Simulation summary

## wadsleyite-type cobalt(II) orthosilicate
DFT-r2SCAN results
density: 5.10 g/cm³
energy above competing phases: 67 meV/atom
cohesive energy: 5.55 eV/atom
experiment: density = 5.044 g/cm³ (beta (modified spinel), from unit cell)

## Li₃Ca₂ (Fdd2)
DFT-r2SCAN results
density: 1.12 g/cm³
energy above competing phases: 21 meV/atom
cohesive energy: 1.78 eV/atom
states at Fermi level: 0.70 per eV per atom